{"formula": "La2ZnN2", "sg": "I4/mmm", "case": "Ga_Zn, 1 out of 5", "xc": "r2SCAN+SOC", "density of states within about 0.4 eV of the Fermi level [states/eV per atom]": 0.243}
{"formula": "YScInAl", "sg": "P4mm", "case": "Hg_In, 1 out of 8", "xc": "r²SCAN", "density of states within about 0.4 eV of the Fermi level [states/eV per atom]": 0.567}
{"formula": "HfTaNbN3", "sg": "P3m1", "case": "v_Ta^{×} (site 2 of 2), simulation box of 48 atoms", "xc": "HSEsol", "density of states within about 0.4 eV of the Fermi level [states/eV per atom]": 0.211}
{"formula": "Y3Zn2Al7", "sg": "C2/m", "case": "Zr_Y (16-fold site), 1 out of 9", "xc": "HSE", "density of states within about 0.4 eV of the Fermi level [states/eV per atom]": 0.319}
{"formula": "ScRhIn5", "sg": "P4/mmm", "xc": "GGA-PBEsol", "density of states within about 0.4 eV of the Fermi level [states/eV per atom]": 0.353}
{"formula": "Fe3Pd4Ni", "sg": "C2/m", "case": "Co substituting for Fe (next to 4 Fe and 8 Pd), 1 in 12", "xc": "HSE", "remark": "doubtful: the cell isn't fully relaxed", "density of states within about 0.4 eV of the Fermi level [states/eV per atom]": 0.271, "spin polarisation near the Fermi level [%]": -32.60, "net spin moment of the cell [μB]": 48.58, "largest spin moment on one atom [μB]": 3.638}
{"formula": "Zr2CuGe4", "sg": "Cmcm", "case": "Si_Ge (site 3 of 4), 6.25% Si doping", "xc": "OFR2", "density of states within about 0.4 eV of the Fermi level [states/eV per atom]": 0.322}
{"formula": "Ni5Sb2", "sg": "P-1", "case": "Mn_Ni (site 3 of 4), 1 out of 20", "xc": "r2SCAN+rVV10", "density of states within about 0.4 eV of the Fermi level [states/eV per atom]": 0.701, "spin polarisation near the Fermi level [%]": -4.66, "net spin moment of the cell [μB]": 4.618, "largest spin moment on one atom [μB]": 3.812}
{"formula": "beta-molybdenum digermanide", "sg": "I4/mmm", "case": "Pb_Ge, 1 out of 18", "xc": "r²SCAN", "remark": "doubtful: the average over energy may be far from the value at the Fermi level itself, and can even change the other way", "density of states within about 0.4 eV of the Fermi level [states/eV per atom]": 0.214}
{"formula": "Zr2CoNiSb2", "sg": "Fdd2", "case": "Pt_Co, 1 out of 4", "xc": "v2-sregTM", "density of states within about 0.4 eV of the Fermi level [states/eV per atom]": 0.519}
{"formula": "Nb4Mo8Ir3Rh", "sg": "Cm", "xc": "GGA-PBEsol", "density of states within about 0.4 eV of the Fermi level [states/eV per atom]": 1.043, "highest zone-centre vibration of the computed cell [cm⁻¹]": 308.1, "energy of mixing from NbMo2Ir and NbMo2Rh in the Ama2 structure [meV/atom]": -0.632}
{"formula": "Cu2HfAs2", "sg": "P-3m1", "case": "Si_As, 1 out of 18", "xc": "HSE", "density of states within about 0.4 eV of the Fermi level [states/eV per atom]": 0.106}
{"formula": "LaScZn4", "sg": "F-43m", "case": "Ti substituting for Sc, 1 in 4", "xc": "GGA-PBEsol", "density of states within about 0.4 eV of the Fermi level [states/eV per atom]": 0.713, "spin polarisation near the Fermi level [%]": 10.04, "net spin moment of the cell [μB]": 2.038, "largest spin moment on one atom [μB]": 1.363}
{"formula": "D022 VPd3", "sg": "I4/mmm", "case": "Ta_V, 1 out of 8", "xc": "TASK", "density of states within about 0.4 eV of the Fermi level [states/eV per atom]": 0.833, "spin polarisation near the Fermi level [%]": 45.09, "largest spin moment on one atom [μB]": 2.272}
{"formula": "La3Zn8GaIn3", "sg": "P1", "case": "two widely spaced dopants", "xc": "HSE", "density of states within about 0.4 eV of the Fermi level [states/eV per atom]": 0.334}
{"formula": "TaCo6Al", "sg": "P-6m2", "xc": "N12", "density of states within about 0.4 eV of the Fermi level [states/eV per atom]": 1.399, "spin polarisation near the Fermi level [%]": -38.18, "largest spin moment on one atom [μB]": 0.969}
{"formula": "Eu3Bi2S4F4", "sg": "I4/mmm", "xc": "r2SCAN+D3(BJ)", "density of states within about 0.4 eV of the Fermi level [states/eV per atom]": 1.226, "spin polarisation near the Fermi level [%]": 89.95, "largest spin moment on one atom [μB]": 6.705}
{"formula": "Hf3Se4Te2", "sg": "P3m1", "case": "v_Te^{×} (site 2 of 2), simulation box of 36 atoms", "xc": "DFT-LDA", "density of states within about 0.4 eV of the Fermi level [states/eV per atom]": 0.295}
{"formula": "Ta3NbV6Si6", "sg": "Amm2", "case": "Ti substituting for Ta (next to 5 Si, 2 Ta and 8 V), 1 in 6", "xc": "GGA-PBEsol", "density of states within about 0.4 eV of the Fermi level [states/eV per atom]": 0.675}
{"formula": "Y5Rh2Au", "sg": "Fmmm", "xc": "optB88-vdW", "density of states within about 0.4 eV of the Fermi level [states/eV per atom]": 0.907}
{"formula": "ZrTiFe4Zn40", "sg": "F-43m", "xc": "SCAN", "density of states within about 0.4 eV of the Fermi level [states/eV per atom]": 0.302}
{"formula": "Ni5InTe", "sg": "P4/mmm", "case": "H_i^{×}, simulation box of 28 atoms", "xc": "MGGAC", "density of states within about 0.4 eV of the Fermi level [states/eV per atom]": 0.581}
{"formula": "Mg3RhAg2", "sg": "P4/mmm", "xc": "DFT-LDA", "density of states within about 0.4 eV of the Fermi level [states/eV per atom]": 0.314}
{"formula": "Co7PdNi2", "sg": "P3m1", "xc": "HSE", "density of states within about 0.4 eV of the Fermi level [states/eV per atom]": 0.361, "spin polarisation near the Fermi level [%]": -37.02, "largest spin moment on one atom [μB]": 2.242}
{"formula": "Cr5Ge3C", "sg": "P6_3/mcm", "case": "Mn_Cr (8-fold site), 1 out of 20", "xc": "GGA-PBEsol", "density of states within about 0.4 eV of the Fermi level [states/eV per atom]": 0.972, "spin polarisation near the Fermi level [%]": 1.16, "net spin moment of the cell [μB]": 13.89, "largest spin moment on one atom [μB]": 1.719}
{"formula": "NbIr", "sg": "P4/mmm", "case": "Ni_Ir, 1 out of 16", "xc": "r2SCAN+rVV10", "density of states within about 0.4 eV of the Fermi level [states/eV per atom]": 0.788}
{"formula": "Nb2Pd9In", "sg": "P4/mmm", "case": "Zn_Pd (site 4 of 4), 1 out of 18", "xc": "r²SCAN", "density of states within about 0.4 eV of the Fermi level [states/eV per atom]": 0.748}
{"formula": "V2Ga", "sg": "Fmmm", "xc": "MS1", "density of states within about 0.4 eV of the Fermi level [states/eV per atom]": 0.871}
{"formula": "Ru2FeAl", "sg": "R-3m", "case": "Ir_Ru, 1 out of 16", "xc": "r²SCAN", "density of states within about 0.4 eV of the Fermi level [states/eV per atom]": 0.529, "net spin moment of the cell [μB]": 0.093, "largest spin moment on one atom [μB]": 3.097}
{"formula": "cubic Laves phase NbCr2", "xc": "r2SCAN-L", "density of states within about 0.4 eV of the Fermi level [states/eV per atom]": 1.122}
{"formula": "Zr2Ti3RuN6", "sg": "C2/m", "xc": "DFT-LDA", "density of states within about 0.4 eV of the Fermi level [states/eV per atom]": 0.590}
{"formula": "AgAu3Cu2Sn2", "sg": "Pm", "xc": "BEEF-vdW", "density of states within about 0.4 eV of the Fermi level [states/eV per atom]": 0.330}